crystal & method & remark & spin-splitting energy E(S = 1) − E(S = 0) [kJ/mol] \\
\hline
gaseous CrO(NH2)(OH)Cl2 & r2SCAN-D4//ωB97X-D3(BJ) & spin-contaminated; hybrids probably favor this open-shell state too much & -0.1 \\
gaseous MoCpBr(CO)2 & PW6B95-D3(BJ)//ωB97X-D3(BJ) & - & 12.3 \\
gaseous RhClI2 & PBE0-D3(BJ)//ωB97X-D3(BJ) & a ground state's spin is unsure & -0.8 \\